[r²SCAN] rhombohedral Li8PbO6 in R-3: energy of formation = -1.8 eV per atom
[r²SCAN] hexagonal CrAs in P63/mmc: energy of formation = -0.4 eV per atom
[r²SCAN] monoclinic Mg3WO6 in P21/c: energy of formation = -2.7 eV per atom
[r2SCAN+rVV10] triclinic BaAg2GeSe3S in P1: energy of formation = -0.9 eV per atom
[r²SCAN] inverse spinel Mg2SnO4 in Imma: energy of formation = -2.5 eV per atom
[r²SCAN] orthorhombic Ba2SrF6 in Immm: energy of formation = -4.2 eV per atom
[r2SCAN+rVV10] orthorhombic BaInP in Pnma: energy of formation = -1.0 eV per atom
[r2SCAN+rVV10] triclinic AgAu2F12 in P-1: energy of formation = -1.1 eV per atom
[r²SCAN] monoclinic SrHfV2O8 in C2/m: energy of formation = -3.1 eV per atom
[r2SCAN+rVV10] tetragonal RbPb2Br5 in I4/mcm: energy of formation = -1.3 eV per atom
[r2SCAN+rVV10] PdGeS3 in C2/m: energy of formation = -0.4 eV per atom
[r²SCAN] orthorhombic Cu3PSe2S2 in Pmn21: energy of formation = -0.3 eV per atom
[r²SCAN] triclinic Ho2CuGe4O12 in P-1: energy of formation = -2.3 eV per atom
[r2SCAN+rVV10] tetragonal BiGaTeCl4 in I-4: energy of formation = -1.1 eV per atom
[r²SCAN] Ca4HoO(BO3)3 in Cm: energy of formation = -3.2 eV per atom
[r²SCAN] tetragonal Sr2NiN2 in I4/mmm: energy of formation = -0.7 eV per atom
[r2SCAN+rVV10] monoclinic Cs2Rb3KI6 in C2/m: energy of formation = -1.7 eV per atom
[r2SCAN+rVV10] Cd3Te2S in P3m1: energy of formation = -0.6 eV per atom
[r²SCAN] stannite Cu2CdGeS4: energy of formation = -0.5 eV per atom
[r2SCAN+U] trigonal CsFe3(SeO3)2F6 in P-3m1: energy of formation = -2.0 eV per atom
[r²SCAN] RbCd(CO3)F in P-6m2: energy of formation = -1.9 eV per atom
[r2SCAN+rVV10] ZnIn3AsSe4 in P1: energy of formation = -0.6 eV per atom
[r²SCAN] SrSc2F8 in C2/m: energy of formation = -4.3 eV per atom
[r²SCAN] orthorhombic ZnSiAsP in I212121: energy of formation = -0.3 eV per atom